reaction Rh(EtCp)(cod)* + O* → Rh(cyclo[C(CHCH3)CHCHCHCH])(cod)* + OH* on Rh(111), cod: 1,5-cyclooctadiene by harmonic transition-state theory on RPBE//rev-vdW-DF2 (remark: an adsorbate's ring lies on the surface, and has nearly left its metal; the barrier may be too low, as DFT didn't follow the whole path) -> log10 of the reverse rate constant in s⁻¹ at 300 °C, per site at unit coverages 2.1
SiHI$_2$* → SiHI* + I* on Ru/Si-terminated CsCl-type RuSi(110) with 14.4 Si/nm² preadsorbed, 0.97 nm² cell by harmonic transition-state theory on rev-vdW-DF2 (remark: this method missed its lab check on clean surfaces' barriers; the surface itself rearranges) -> log10 of the reverse rate constant in s⁻¹ at 300 °C, per site at unit coverages 8.2